DFT results

At the r2SCAN level, Mo at the Σ5 (210)[001] symmetric tilt grain boundary in fcc Rh (substituting for Rh, 3.1 solute atoms per nm²) shows a minimum Mo-Rh distance of 2.34 Å, a QTAIM (Bader) atomic charge of the Mo solute of 1.06 e and a normal expansion relative to the clean grain boundary of 0.01 Å.